Simulation summary

When trigonal ZrWS3Se (P3m1) (-1.2% biaxial strain in the (0001) plane) is calculated with r2SCAN+D3(BJ), the lattice constant a is 3.352 Å, the lattice constant c is 12.50 Å, the density is 6.146 g/cm³, the mean distance to the nearest neighbour is 2.499 Å, the shortest distance from Se to its first shell of neighbours is 2.550 Å and the longest distance from Se to its first shell of neighbours is 2.550 Å. We ran PBE+D3(BJ) on monoclinic SbAs7 (Pm) (+1.5% biaxial strain in the (100) plane) and found that its lattice constant a is 6.611 Å, its lattice constant b is 3.909 Å, its lattice constant c is 7.308 Å, its density is 5.999 g/cm³, its mean distance to the nearest neighbour is 2.554 Å and its shortest distance from Sb to its first shell of neighbours is 2.692 Å.